Simulation summary

According to LAK on r2SCAN geometries, an O atom (bonded to 1 In, 1 Ga and 1 Zn; 2.68 Å from the defect) at interstitial H (charge -1; as a hydroxyl; nearest metals Zn at 2.4 Å, In at 2.7 Å, Zn at 2.8 Å, In at 2.9 Å and In at 2.9 Å) in amorphous InGaZnO4 of low density (5.24 g/cm³) (remark: such values missed their lab check; a learned potential made the glass; it may ionize in a larger cell; metals trap two of the electrons, and in HSE06 such forms are almost never as stable as charge +1) has a quadrupole coupling C_Q of ¹⁷O of 4.51 MHz.